VCrPtGa (F-43m) by r²SCAN -> compression modulus 128 GPa
RbCrF6 (R-3) by r²SCAN -> D_calc 3.49 g/cm³, ΔE vs. competing phases -66 meV/atom, cohesive energy per atom 3.89 eV/atom
RaThBr6 (R-3) by r2SCAN+rVV10 -> net magnetization 0.00 μB/atom
Sc2NiIn2Sn4 (Cmmm) by r²SCAN -> net magnetization 0.00 μB/atom
SrLuCuTe3 (Cmcm) by r2SCAN+rVV10 -> D_calc 6.87 g/cm³, ΔE vs. competing phases -11 meV/atom, cohesive energy per atom 4.39 eV/atom
B2 TiZn(100) slab by r²SCAN -> surface energy σ 2.20 J/m²
K3AgO2 (Ibam) by r²SCAN -> ΔE_f -1.05 eV/atom
LiBaBi (P213) by r²SCAN -> computed minimum vertical gap between the valence and conduction bands 1.66 eV